Simulation summary

Compound  System  Functional  Remark  Result
amorphous SiO₂ with 4.1 OH groups/nm²  surface O atom (bonded to H and Si, and to Al of the adsorbate; 0.5 Å below the adsorbate-free surface's top heavy atom) beside the adsorbed product of the step O-H* + O-AlBr2* → (O)2AlBr* + HBr (earlier: AlBr3 monomer binds at O-H and loses Br as HBr), coverage 0.69 per nm²  HSE06 ΔSCF on r2SCAN+rVV10 geometries  its lab check passed, but had no case like this; one small patch, and a learned potential made the glass; the surface is metastable, as it has a lower form; the product may have lower forms  O 1s BE (vs. E_vac of the adsorbate-free surface, one-point calibration to experiment) 540.31 eV; O 1s binding energy shift relative to the substrate peak 2.14 eV
monoclinic HfO₂(1̄11) hydroxylated to 2.3 bridged and 2.3 terminal OH groups/nm²  surface O atom (bonded to 3 Hf, and to Si of the adsorbate; 1.3 Å below the adsorbate-free surface's top heavy atom) beside the adsorbed product of the step O-Si(OEt)3* + H2O → O-Si(OH)(OEt)2* + EtOH (earlier: Si(OEt)4 binds at O-H and loses OEt as EtOH), coverage 0.76 per nm²  PBEsol ΔSCF on r2SCAN+rVV10 geometries  its lab check passed, but had no case like this; the product may have lower forms  O 1s BE (vs. E_vac of the adsorbate-free surface, one-point calibration to experiment) 535.59 eV; O 1s binding energy shift relative to the substrate peak 0.24 eV
clean α-Al₂O₃(0001) surface  surface O atom (bonded to 3 Al, and to W of the adsorbate; 0.2 Å below the adsorbate-free surface's top heavy atom; one of 2 alike) beside the adsorbed product of the step WF5* → WF4* + F* (earlier: WF6 dissociates at its bond to F), coverage 0.73 per nm²  HSE06 ΔSCF on r2SCAN+rVV10 geometries  its lab check passed, but had no case like this; the product may have lower forms  O 1s BE (vs. E_vac of the adsorbate-free surface, one-point calibration to experiment) 537.08 eV; O 1s binding energy shift relative to the substrate peak 1.84 eV
pristine (101̄0)-oriented slab of wurtzite-phase ZnO  surface O atom (bonded to 2 Zn, and to Si of the adsorbate; 0.2 Å above the adsorbate-free surface's top heavy atom) beside the adsorbed product of the step Si2Cl6 → SiCl3* + SiCl3* (SiCl3 = trichlorosilyl), coverage 0.75 per nm²  r2SCAN ΔSCF on r2SCAN+rVV10 geometries  its lab check passed, but had no case like this; the product may have lower forms  O 1s BE (vs. E_vac of the adsorbate-free surface, one-point calibration to experiment) 536.80 eV; O 1s binding energy shift relative to the substrate peak 1.33 eV; initial-state contribution to the substrate-referenced oxygen 1s binding-energy shift 0.64 eV; final-state contribution to the O 1s core-level shift relative to the substrate peak 0.69 eV